Computed values

crystal & space group & method & result \\
\hline
Hf3Pt3Zn2 & P63/mcm & DFT-r2SCAN & Drude plasma energy ħΩ_p 3.49 eV; v_F,rms 3.76 ×10⁵ m/s; ρ_0 × λ 16.3 ×10⁻¹⁶ Ω m²; lowest Drude plasma frequency 3.38 eV; ħω_p (max) 3.71 eV; ρλ along the most favorable axis 14.1 ×10⁻¹⁶ Ω m² \\
LaIr4In6 & I-42m & DFT-r2SCAN & Drude plasma energy ħΩ_p 2.38 eV; v_F,rms 2.84 ×10⁵ m/s; ρ_0 × λ 26.4 ×10⁻¹⁶ Ω m²; lowest Drude plasma frequency 2.05 eV; ħω_p (max) 2.53 eV; ρλ along the most favorable axis 23.3 ×10⁻¹⁶ Ω m² \\
FeSn4 & P4/mmm, #123 & DFT-r2SCAN & formation enthalpy 0.14 eV per atom \\
Tl2USb2S6 & P-1, #2 & r²SCAN+rVV10 & magnitude of the spin contribution to the uranium magnetic moment in the presence of SOC 1.77 μ_B \\